| compound | symmetry | system | method | remark | result |
|---|---|---|---|---|---|
| HfTe5 (hafnium pentatelluride) | Cmcm | p-type conduction | r2SCAN+SOC | The undoped crystal's own electrons and holes change the coefficient by 10 μV/K or more up to 10¹⁹ per cm³ at 300 K, up to 10²⁰ at 600 K and up to 10²⁰ at 900 K, and the second set's often at heavier doping and lower temperature too. Those values, of which some even have their sign reversed, hang on the gap, and on giving electrons and holes the same relaxation time. r2SCAN can close a real gap. HSE06 gives these bands a gap of 0.06 eV | maximum power factor divided by relaxation time at room temperature with a Seebeck coefficient magnitude of at least 100 μV/K 6.9 ×10¹⁰ W/(m K² s) |
| BaGaO7ScZn3 | P6_3mc | mobile electrons | r2SCAN+SOC | - | maximum power factor divided by relaxation time at room temperature 2.4 ×10¹⁰ W/(m K² s); maximum power factor divided by relaxation time at 600 K 6.5 ×10¹⁰ W/(m K² s); maximum power factor divided by relaxation time at 900 K 12 ×10¹⁰ W/(m K² s) |
| HfW2O8 (hafnium tungstate) | P-3m1 | mobile electrons | HSE06+SOC | - | maximum power factor divided by relaxation time at room temperature 5.9 ×10¹⁰ W/(m K² s); maximum power factor divided by relaxation time at 600 K 19 ×10¹⁰ W/(m K² s); maximum power factor divided by relaxation time at 900 K 35 ×10¹⁰ W/(m K² s) |
| delafossite copper tantalum nitride | - | mobile electrons | r2SCAN+SOC | The undoped crystal's own electrons and holes change the coefficient by 10 μV/K or more up to 10¹⁸ per cm³ at 600 K and up to 10¹⁹ at 900 K, and the second set's often at heavier doping and lower temperature too. Those values hang on the gap, and on giving electrons and holes the same relaxation time. r2SCAN usually makes a gap too narrow. HSE06 gives these bands a gap of 1.45 eV | maximum power factor divided by relaxation time at room temperature 28 ×10¹⁰ W/(m K² s); maximum power factor divided by relaxation time at 600 K 62 ×10¹⁰ W/(m K² s); maximum power factor divided by relaxation time at 900 K 97 ×10¹⁰ W/(m K² s) |